| crystal | system | functional | remark | a lattice parameter [Å] | lattice constant b [Å] | lattice parameter c [Å] |
|---|---|---|---|---|---|---|
| polar orthorhombic (Pca21) HfO2 with La on 12.5% of the cation sites and compensating vacancies on 3.12% of the O sites, with the dopants filling adjacent cation planes in turn, normal to the polar phase's c axis | stress-free, Hf28La4O62 cell | r2SCAN+rVV10 | not checked against measurements; the polar phase is strongly distorted | 5.249 | 5.117 | 5.116 |